Simulation summary

Within r2SCAN, Mg3Au4Ga in P4/mmm is found to have a bare conduction-electron plasma energy E_p of 7.69 eV, a lowest unscreened intraband plasma energy over electric-field directions of 7.36 eV, a LSPR quality factor −ε′/ε″ (λ = 633 nm) of 1.5, a solar absorptance α_s (opaque) of 18 %, a fraction of daylight transmitted by a 10-nm-thick film of 18 % and a bandwidth of hyperbolic dispersion of 0.00 eV.